DFT results

Calculations on Mo((CH3)3CN)2Cl2 adsorbed on Mo(110) precovered with 24.0 B per nm² (surface cell area 1.75 nm²) with optB88-vdW//rev-vdW-DF2 (remark: the same calculation in rev-vdW-DF2 missed its lab check on clean surfaces; an adsorbed state may be short-lived; it may split as it lands; the search may have missed a lower arrangement of the layer; the clean surface was searched harder than the layer) yield a change in adsorbate binding energy from the clean surface (positive = weakened, negative = strengthened) of 2.14 eV.

Calculations on Rh(Me-amd)(CO)2 adsorbed on Rh(111) precovered with 10.2 Si per nm² (1.57 nm² cell, Me-amd: N,N'-dimethylacetamidinate) with optB88-vdW//rev-vdW-DF2 (remark: the same calculation in rev-vdW-DF2 missed its lab check on clean surfaces; the surface itself rearranges; a ligand is bound by another atom than usual; it binds differently on the clean surface) yield a change in adsorbate binding energy from the clean surface (positive = weakened, negative = strengthened) of 0.04 eV.

Calculations on Ir(CH2CHCH2)3 adsorbed on Ir(111) precovered with 1.9 CH2CHCH2 per nm² (1.61 nm² cell) with RPBE//rev-vdW-DF2 (remark: the same calculation in rev-vdW-DF2 missed its lab check on clean surfaces; it binds differently on the clean surface) yield a change in adsorbate binding energy from the clean surface (positive = weakened, negative = strengthened) of 1.14 eV.

With RPBE//rev-vdW-DF2, we obtain for CH3 adsorbed on the Ru(0001) surface with 2.5 preadsorbed acetylacetonate ligands per nm² (1.59 nm² cell, acac: acetylacetonate) (remark: the same calculation in rev-vdW-DF2 missed its lab check on clean surfaces; the clean surface's cell may differ in width) a change in adsorbate binding energy from the clean surface (positive = weakened, negative = strengthened) of 0.57 eV.